Simulation summary

| formula | symmetry | system | theory | result |
|---|---|---|---|---|
| BeNi2Si | No. 123 | - | vdW-DF2 | formation energy from the elements -0.20 eV per atom |
| PtCu6 | No. 148 | on the lattice of NiCu6 | EAM (force field) | Hill shear modulus 55.83 GPa; VRH-averaged elastic modulus E 147.9 GPa; elastic constant C11 237.4 GPa; elastic constant C12 102.0 GPa; elastic constant C13 83.34 GPa; elastic constant C33 253.5 GPa |